First-principles data

## trigonal SrFeIrO₆ in P312, No. 149
r2SCAN results
ρ_calc: 6.07 g/cm3
formation energy with respect to competing phases: 13 meV atom⁻¹
atomisation energy per atom: 4.99 eV per atom

## rhombohedral MnFe₃Si₄ in R3, No. 146
r2SCAN results
ρ_calc: 6.25 g/cm3
formation energy with respect to competing phases: 24 meV atom⁻¹
atomisation energy per atom: 4.77 eV per atom
electronic density of states at the Fermi level N(EF): 0.53 per eV per atom

## orthorhombic BaSI in Immm, No. 71
r2SCAN+rVV10 results
ρ_calc: 4.25 g/cm3
formation energy with respect to competing phases: 45 meV atom⁻¹
atomisation energy per atom: 4.12 eV per atom

## tetragonal La₄Te₇ in P4̄2m, No. 111
r2SCAN+rVV10 results
ρ_calc: 6.50 g/cm3
formation energy with respect to competing phases: 14 meV atom⁻¹

## Sc3GeSe2 in Immm
r2SCAN results
ρ_calc: 4.90 g/cm3
formation energy with respect to competing phases: -19 meV atom⁻¹
atomisation energy per atom: 5.11 eV per atom
electronic density of states at the Fermi level N(EF): 0.31 per eV per atom

## TcRu2 in Cmcm
r2SCAN results
ρ_calc: 12.12 g/cm3
formation energy with respect to competing phases: 9 meV atom⁻¹
atomisation energy per atom: 6.35 eV per atom
electronic density of states at the Fermi level N(EF): 0.81 per eV per atom

## tetragonal U₂RuGa₈ in P4/mmm, No. 123
r2SCAN results
ρ_calc: 9.23 g/cm3
formation energy with respect to competing phases: -5 meV atom⁻¹
atomisation energy per atom: 4.06 eV per atom
electronic density of states at the Fermi level N(EF): 0.35 per eV per atom

## Ca5Pt3 in I4/mcm
r2SCAN results
ρ_calc: 6.75 g/cm3
formation energy with respect to competing phases: 33 meV atom⁻¹
atomisation energy per atom: 4.28 eV per atom
electronic density of states at the Fermi level N(EF): 0.30 per eV per atom

## pyrochlore Y₂Ti₂O₇ in Fd3̄m, No. 227
r2SCAN+rVV10 results
ρ_calc: 5.01 g/cm3
formation energy with respect to competing phases: 9 meV atom⁻¹
atomisation energy per atom: 7.21 eV per atom
expt.: density = 5030 kg/m³, or 5.03 g/cm³

## hexagonal TiMn₂ in P6₃/mmc, No. 194
r2SCAN results
ρ_calc: 6.16 g/cm3
formation energy with respect to competing phases: -46 meV atom⁻¹
atomisation energy per atom: 3.85 eV per atom
electronic density of states at the Fermi level N(EF): 0.56 per eV per atom

## RbCuO2 in Cmcm
r2SCAN results
ρ_calc: 3.83 g/cm3

## K2Er2B2SeO10 in P21/c
r2SCAN results
ρ_calc: 5.50 g/cm3
formation energy with respect to competing phases: 131 meV atom⁻¹